Calculated properties

| Crystal | Theory | Remark | Result |
|---|---|---|---|
| non-crystalline In0.66Mg0.29Ge0.05O1.38 | r²SCAN+rVV10 | a learned potential made the glass | harmonic heat capacity at 500 K 0.495 kJ/(kg K); harmonic heat capacity at 600 K 0.510 kJ/(kg K) |
| non-crystalline S0.39Ge0.37Sb0.24 | r²SCAN+rVV10 | a learned potential made the glass | harmonic heat capacity at 100 K 0.226 kJ/(kg K); harmonic heat capacity at 150 K 0.281 kJ/(kg K); harmonic heat capacity at 200 K 0.310 kJ/(kg K); harmonic heat capacity at 250 K 0.327 kJ/(kg K); harmonic heat capacity at 300 K 0.337 kJ/(kg K); harmonic heat capacity at 400 K 0.348 kJ/(kg K) |
| amorphous Fe63B22Zr15 | r2SCAN meta-GGA | a learned potential made the glass | harmonic heat capacity at 100 K 0.222 kJ/(kg K); harmonic heat capacity at 150 K 0.311 kJ/(kg K); harmonic heat capacity at 200 K 0.364 kJ/(kg K); harmonic heat capacity at 250 K 0.398 kJ/(kg K); harmonic heat capacity at 300 K 0.420 kJ/(kg K); harmonic heat capacity at 400 K 0.445 kJ/(kg K) |
| non-crystalline Si0.83B0.17O1.92 | r²SCAN+rVV10 | a learned potential made the glass; the cells have voids | harmonic heat capacity at 100 K 0.272 kJ/(kg K); harmonic heat capacity at 150 K 0.420 kJ/(kg K); harmonic heat capacity at 200 K 0.548 kJ/(kg K); harmonic heat capacity at 250 K 0.657 kJ/(kg K); harmonic heat capacity at 300 K 0.750 kJ/(kg K); harmonic heat capacity at 400 K 0.896 kJ/(kg K) |
| non-crystalline Al0.76Y0.12Zr0.12O1.56 | r²SCAN+rVV10 | a learned potential made the glass | harmonic heat capacity at 100 K 0.206 kJ/(kg K); harmonic heat capacity at 150 K 0.347 kJ/(kg K); harmonic heat capacity at 200 K 0.468 kJ/(kg K); harmonic heat capacity at 250 K 0.566 kJ/(kg K); harmonic heat capacity at 300 K 0.642 kJ/(kg K); harmonic heat capacity at 400 K 0.745 kJ/(kg K) |
| amorphous Co67Hf20Nb13 | r2SCAN meta-GGA | a learned potential made the glass | harmonic heat capacity at 100 K 0.180 kJ/(kg K); harmonic heat capacity at 150 K 0.228 kJ/(kg K); harmonic heat capacity at 200 K 0.250 kJ/(kg K); harmonic heat capacity at 250 K 0.262 kJ/(kg K); harmonic heat capacity at 300 K 0.269 kJ/(kg K); harmonic heat capacity at 400 K 0.276 kJ/(kg K) |
| non-crystalline zirconium hafnium lanthanum oxynitride (Zr0.5Hf0.3La0.2O1.502N0.265) | r²SCAN+rVV10 | a learned potential made the glass | harmonic heat capacity at 500 K 0.403 kJ/(kg K); harmonic heat capacity at 600 K 0.415 kJ/(kg K) |
| non-crystalline Te0.53Ge0.27As0.2 | r²SCAN+rVV10 | a learned potential made the glass | harmonic heat capacity at 100 K 0.186 kJ/(kg K); harmonic heat capacity at 150 K 0.213 kJ/(kg K); harmonic heat capacity at 200 K 0.225 kJ/(kg K); harmonic heat capacity at 250 K 0.232 kJ/(kg K); harmonic heat capacity at 300 K 0.235 kJ/(kg K); harmonic heat capacity at 400 K 0.239 kJ/(kg K) |
| non-crystalline In0.66Al0.34Ox | r²SCAN+rVV10 | a learned potential made the glass | harmonic heat capacity at 500 K 0.507 kJ/(kg K); harmonic heat capacity at 600 K 0.526 kJ/(kg K) |
| a-Fe0.79P0.21 | r2SCAN meta-GGA | a learned potential made the glass | harmonic heat capacity at 500 K 0.475 kJ/(kg K); harmonic heat capacity at 600 K 0.480 kJ/(kg K) |
| amorphous Ge32Sn14S54 | r²SCAN+rVV10 | a learned potential made the glass | harmonic heat capacity at 100 K 0.259 kJ/(kg K); harmonic heat capacity at 150 K 0.328 kJ/(kg K); harmonic heat capacity at 200 K 0.365 kJ/(kg K); harmonic heat capacity at 250 K 0.387 kJ/(kg K); harmonic heat capacity at 300 K 0.401 kJ/(kg K); harmonic heat capacity at 400 K 0.415 kJ/(kg K) |
| non-crystalline Hf0.66Al0.34O1.83 | r²SCAN+rVV10 | a learned potential made the glass | harmonic heat capacity at 100 K 0.126 kJ/(kg K); harmonic heat capacity at 150 K 0.194 kJ/(kg K); harmonic heat capacity at 200 K 0.250 kJ/(kg K); harmonic heat capacity at 250 K 0.294 kJ/(kg K); harmonic heat capacity at 300 K 0.327 kJ/(kg K); harmonic heat capacity at 400 K 0.370 kJ/(kg K) |
| amorphous La56Hf44 oxynitride with 13% N | r²SCAN+rVV10 | a learned potential made the glass | harmonic heat capacity at 100 K 0.143 kJ/(kg K); harmonic heat capacity at 150 K 0.201 kJ/(kg K); harmonic heat capacity at 200 K 0.242 kJ/(kg K); harmonic heat capacity at 250 K 0.272 kJ/(kg K); harmonic heat capacity at 300 K 0.292 kJ/(kg K); harmonic heat capacity at 400 K 0.317 kJ/(kg K) |
| non-crystalline hafnium lutetium oxynitride (Hf0.68Lu0.32O0.736N0.736) | r²SCAN+rVV10 | a learned potential made the glass | harmonic heat capacity at 100 K 0.111 kJ/(kg K); harmonic heat capacity at 150 K 0.156 kJ/(kg K); harmonic heat capacity at 200 K 0.192 kJ/(kg K); harmonic heat capacity at 250 K 0.219 kJ/(kg K); harmonic heat capacity at 300 K 0.239 kJ/(kg K); harmonic heat capacity at 400 K 0.264 kJ/(kg K) |
| amorphous Ga2O3-ZnO-SnO2-Al2O3 (28 mol% SnO2, 24.7 mol% Ga2O3 and 8.7 mol% Al2O3, balance ZnO) | r²SCAN+rVV10 | a learned potential made the glass | harmonic heat capacity at 100 K 0.199 kJ/(kg K); harmonic heat capacity at 150 K 0.295 kJ/(kg K); harmonic heat capacity at 200 K 0.372 kJ/(kg K); harmonic heat capacity at 250 K 0.430 kJ/(kg K); harmonic heat capacity at 300 K 0.473 kJ/(kg K); harmonic heat capacity at 400 K 0.530 kJ/(kg K) |
| amorphous Si61Ti30Nb9 oxide | r²SCAN+rVV10 | a learned potential made the glass | harmonic heat capacity at 500 K 0.853 kJ/(kg K); harmonic heat capacity at 600 K 0.901 kJ/(kg K) |
| non-crystalline Ta0.74Zr0.21Si0.05O2.37 | r²SCAN+rVV10 | a learned potential made the glass | harmonic heat capacity at 100 K 0.137 kJ/(kg K); harmonic heat capacity at 150 K 0.202 kJ/(kg K); harmonic heat capacity at 200 K 0.252 kJ/(kg K); harmonic heat capacity at 250 K 0.291 kJ/(kg K); harmonic heat capacity at 300 K 0.320 kJ/(kg K); harmonic heat capacity at 400 K 0.359 kJ/(kg K) |
| a-Fe0.85B0.15 | r2SCAN meta-GGA | a learned potential made the glass | harmonic heat capacity at 100 K 0.236 kJ/(kg K); harmonic heat capacity at 150 K 0.333 kJ/(kg K); harmonic heat capacity at 200 K 0.390 kJ/(kg K); harmonic heat capacity at 250 K 0.424 kJ/(kg K); harmonic heat capacity at 300 K 0.446 kJ/(kg K); harmonic heat capacity at 400 K 0.471 kJ/(kg K) |
| non-crystalline Se0.52Sb0.28S0.2 | r²SCAN+rVV10 | a learned potential made the glass | harmonic heat capacity at 100 K 0.219 kJ/(kg K); harmonic heat capacity at 150 K 0.257 kJ/(kg K); harmonic heat capacity at 200 K 0.275 kJ/(kg K); harmonic heat capacity at 250 K 0.285 kJ/(kg K); harmonic heat capacity at 300 K 0.291 kJ/(kg K); harmonic heat capacity at 400 K 0.297 kJ/(kg K) |
| non-crystalline C-Si-B-N (24 at.% Si, 20 at.% B and 18 at.% N, balance C, density 3.048 g/cm³) | r²SCAN+rVV10 | a learned potential made the glass | harmonic heat capacity at 500 K 1.12 kJ/(kg K); harmonic heat capacity at 600 K 1.23 kJ/(kg K) |
| non-crystalline Ge0.5Te0.35Sb0.1Sn0.05 | r²SCAN+rVV10 | a learned potential made the glass | harmonic heat capacity at 100 K 0.189 kJ/(kg K); harmonic heat capacity at 150 K 0.218 kJ/(kg K); harmonic heat capacity at 200 K 0.231 kJ/(kg K); harmonic heat capacity at 250 K 0.238 kJ/(kg K); harmonic heat capacity at 300 K 0.242 kJ/(kg K); harmonic heat capacity at 400 K 0.246 kJ/(kg K) |
| non-crystalline Se0.72In0.14Ag0.09As0.05 | r²SCAN+rVV10 | a learned potential made the glass | harmonic heat capacity at 500 K 0.285 kJ/(kg K); harmonic heat capacity at 600 K 0.286 kJ/(kg K) |
| non-crystalline Si0.67B0.33O1.83 | r²SCAN+rVV10 | a learned potential made the glass | harmonic heat capacity at 500 K 1.03 kJ/(kg K); harmonic heat capacity at 600 K 1.11 kJ/(kg K) |
| amorphous Si0.67La0.33O0.65N0.79 | r²SCAN+rVV10 | a learned potential made the glass | harmonic heat capacity at 100 K 0.174 kJ/(kg K); harmonic heat capacity at 150 K 0.264 kJ/(kg K); harmonic heat capacity at 200 K 0.341 kJ/(kg K); harmonic heat capacity at 250 K 0.405 kJ/(kg K); harmonic heat capacity at 300 K 0.457 kJ/(kg K); harmonic heat capacity at 400 K 0.532 kJ/(kg K) |